Computed values

According to DFT-LDA, a CuInP2S6-type monolayer of AgLaP2Se6 (uniform polarization reversal at fixed lattice) (remark: not checked against measurements) has a ferroelectric switching barrier of 261.23 meV per 10-atom cell.